Simulation summary

## monoclinic NaOH, uniaxially strained by +1.6% along [001]
PW91 results
calculated smallest direct gap: 2.887 eV

## HfZrGe2O8 (#12), uniaxially strained by +0.5% along [010]
PBE results
volume: 11.4 Å³/atom